First-principles data

transition-state theory on optB88-vdW//r2SCAN+rVV10 run on bare TiN(100), reaction [C5H7N2]* + Ru(tmm)(CO)3 → [C5H7N2]Ru(tmm)(CO)2* + CO (Ru(tmm)(CO)3 = tricarbonyl(trimethylenemethane)ruthenium) at a full inhibitor layer of 1,3-dimethylimidazol-2-ylidene (bound by IMe → C5H7N2* + ½ H2; 3.4 per nm²), less one molecule per cell,, 1.78 nm² cell, gas at 10 Pa (remark: not checked against measurements; from a constrained structure, not a true saddle; with estimated vibrations) finished: log k (base 10, k in s⁻¹) for the surface reaction from the adsorbed state at 250 °C = -24.3
transition-state theory on rev-vdW-DF2//r2SCAN+rVV10 run on bare W(110), WOCl4 adsorbed on a full inhibitor layer of aniline (bound by aniline → C6H6N* + ½ H2; 2.7 per nm²), 1.48 nm² cell (remark: not checked against measurements; each molecule is taken to wait as the bound ion; the adsorbed precursor is ionized, so this holds only at about one per cell; with estimated vibrations) finished: Arrhenius activation energy for molecular desorption (400 °C) = 1.50 eV, log10 k_des (k_des in s⁻¹) for desorption of the intact molecule at 250 °C = 2.3, log10 k_des (k_des in s⁻¹) for desorption of the intact molecule at 400 °C = 5.5, log10 k_des (k_des in s⁻¹) for desorption of the intact molecule at 550 °C = 7.5
transition-state theory on ωB97M-V//r2SCAN+rVV10 run on amorphous HfO2 with 6.7 OH per nm², reaction GeCl4 → GeCl3* + Cl*, 1.19 nm² cell, gas at 10 Pa (remark: r2SCAN+rVV10 missed its lab check on sticking probabilities; a higher saddle may lie on the way; a lower path may exist; one patch of a glass that a learned potential made; with estimated vibrations) finished: log k (base 10, k in s⁻¹) for the surface reaction from the adsorbed state at 250 °C = 7.4
r2SCAN+rVV10 run on a-SiO2 (4.1 OH/nm²), reaction O-H* + Ni(dmap)2 → O-Ni(dmap)* + Hdmap (Ni(dmap)2 = bis(1-dimethylamino-2-propoxo)nickel), surface cell area 1.45 nm² (remark: this method missed its lab check on barriers; a spin crossing wasn't calculated; a structure isn't fully relaxed; an unconfirmed saddle; its electronic state is in doubt; one patch of a glass that a learned potential made; the path was followed in a higher electronic state; the slab has a lower form) finished: activation barrier relative to the adsorbed state = 0.46 eV, TS energy relative to separated reactants = -1.51 eV
transition-state theory on optB88-vdW//r2SCAN+rVV10 run on bare Ru(0001) surface, reaction MeSO3H → O3SMe* + H* (by O-H scission; MeSO3H = methanesulfonic acid), surface cell area 1.01 nm², p = 10 Pa (remark: r2SCAN+rVV10 missed its lab check on sticking probabilities; a lower, reacted state exists) finished: log k (base 10, k in s⁻¹) for the surface reaction from the adsorbed state at 250 °C = 12.8, log10(k_rev/s⁻¹) at 250 °C = -1.1, log10 of the reaction probability per surface collision at 250 °C = 0.0
transition-state theory on rev-vdW-DF2//r2SCAN+rVV10 run on bare Cu(110) surface, reaction [C6H6N]* + MoCl5 → Cl* + [C6H6N]MoCl4* at a full inhibitor layer of aniline (bound by aniline → C6H6N* + ½ H2; 3.7 per nm²), surface cell area 1.08 nm², p = 10 Pa (remark: not checked against measurements; a lower path may exist; an unconfirmed saddle; each molecule is taken to wait as the bound ion; the adsorbed precursor is ionized, so this holds only at about one per cell; with estimated vibrations) finished: log k (base 10, k in s⁻¹) for the surface reaction from the adsorbed state at 400 °C = 4.7